Relaxed structures from a DFT study of the recoil ejection of O from the surface of bare tetragonal SrTiO3(001), SrO-ended

They can include metastable forms, forms that only their symmetry keeps from distorting, and reference structures, such as a clean host or a free molecule. Many lattices were held, and may come from another functional. Learned potentials proposed many of the starting structures, and made any amorphous part.

A slab (56 O, 24 Sr and 16 Ti atoms), relaxed in r2SCAN with the first 40 atoms held:
96
Lattice="11.0046 0 0 0 11.0046 0 0 0 21.8" pbc="T T F"
O 5.495 0.001 2
O 10.998 0.001 2
O 2.754 2.752 2
O 8.257 2.752 2
O 5.495 5.503 2
O 10.998 5.503 2
O 2.754 8.255 2
O 8.257 8.255 2
Sr 2.751 0.003 2.193
Sr 8.253 0.003 2.193
Sr 5.499 2.754 2.193
Sr 11.001 2.754 2.193
Sr 2.751 5.505 2.193
Sr 8.253 5.505 2.193
Sr 5.499 8.256 2.193
Sr 11.001 8.256 2.193
Ti 5.501 0.002 3.918
Ti 11.003 0.002 3.918
O 1.31 1.441 3.95
O 6.812 1.441 3.95
Ti 2.749 2.753 3.918
Ti 8.252 2.753 3.918
Ti 5.501 5.505 3.918
Ti 11.003 5.505 3.918
O 1.31 6.943 3.95
O 6.812 6.943 3.95
Ti 2.749 8.256 3.918
Ti 8.252 8.256 3.918
O 4.061 1.313 3.957
O 9.564 1.313 3.957
O 4.188 4.064 3.957
O 9.69 4.064 3.957
O 1.437 4.192 3.951
O 6.939 4.192 3.951
O 4.061 6.816 3.957
O 9.564 6.816 3.957
O 4.188 9.567 3.957
O 9.69 9.567 3.957
O 1.437 9.694 3.951
O 6.939 9.694 3.951
O 0.003 0.001 5.934
Sr 2.749 0.002 5.935
O 5.505 0.001 5.934
Sr 8.251 0.002 5.935
O 2.746 2.752 5.934
Sr 5.5 2.754 5.935
O 8.248 2.752 5.934
Sr 11.002 2.754 5.935
O 0.004 5.504 5.934
Sr 2.749 5.504 5.935
O 5.505 5.504 5.934
Sr 8.251 5.505 5.935
O 2.746 8.254 5.934
Sr 5.5 8.256 5.935
O 8.248 8.254 5.934
Sr 11.002 8.256 5.935
Ti 5.497 0.009 7.945
Ti 10.999 0.009 7.945
O 1.448 1.303 7.913
O 6.95 1.303 7.913
O 4.196 1.446 7.909
O 9.699 1.446 7.909
Ti 2.744 2.759 7.944
Ti 8.247 2.759 7.944
O 1.303 4.056 7.912
O 6.806 4.056 7.912
O 4.057 4.196 7.908
O 9.56 4.196 7.908
Ti 5.497 5.511 7.945
Ti 10.999 5.511 7.945
O 1.448 6.805 7.913
O 6.95 6.805 7.913
O 4.196 6.948 7.909
O 9.699 6.949 7.908
Ti 2.744 8.262 7.944
Ti 8.247 8.262 7.944
O 1.303 9.558 7.912
O 6.805 9.558 7.912
O 4.057 9.698 7.909
O 9.56 9.698 7.908
Sr 2.75 0.002 9.684
Sr 8.252 0.002 9.684
Sr 5.498 2.754 9.684
Sr 11 2.755 9.684
Sr 2.75 5.505 9.684
Sr 8.252 5.505 9.684
Sr 5.498 8.257 9.684
Sr 11.001 8.257 9.684
O 5.499 0.001 9.874
O 11.001 0 9.874
O 2.752 2.752 9.872
O 8.255 2.752 9.872
O 5.499 5.503 9.874
O 11.001 5.503 9.874
O 2.752 8.254 9.872
O 8.255 8.254 9.872
